First-principles data

| compound | space group | system | functional | remark | calculated Eg (G0W0) [eV] | observed |
|---|---|---|---|---|---|---|
| Li2HgCl4 | Fd-3m | - | G₀W₀@r2SCAN | - | 5.03 | - |
| ErMoO4Cl | C2/m | - | G₀W₀@r2SCAN | 4f levels left out | 5.38 | - |
| Ba3SrTi4O12 | I4mm | - | G₀W₀@r2SCAN | - | 3.56 | - |
| K6MgTa2(PO4)6 | R-3 | - | G₀W₀@r2SCAN | - | 7.01 | - |
| La4Y2O9 | C2/m | - | G₀W₀@r2SCAN | - | 5.70 | - |
| Li2MgB4C4 | C2/c | - | G₀W₀@r2SCAN | - | 1.98 | - |
| PbGaF7 | C2/m | - | G₀W₀@r2SCAN | - | 4.82 | - |
| RbPb2I4Br | I4/mcm | against: water | G₀W₀@r2SCAN | - | 3.72 | - |
| LiV3O8 | P21/m | - | G₀W₀@r2SCAN | - | 3.01 | - |
| Tm4Y3P3S6 | P31m | against: TiO2 | G₀W₀@r2SCAN | 4f levels left out | 1.44 | - |
| CaO3 | Aea2 | - | G₀W₀@r2SCAN | - | 6.00 | - |
| HgGaS2Cl | Cmc21 | - | G₀W₀@r2SCAN | - | 2.52 | - |
| Ga2S3 | R-3m | - | G₀W₀@r2SCAN | - | 1.15 | Ga2S3 (Cc): band gap = 3.2 eV |
| BiGaHf2Ti4O16 | P-1 | - | G₀W₀@r2SCAN | - | 3.70 | - |
| ZnGe4(AsO4)6 | R-3 | - | G₀W₀@r2SCAN | - | 5.73 | - |
| Sr3Si2O7 | P21/c | - | G₀W₀@r2SCAN | - | 7.05 | - |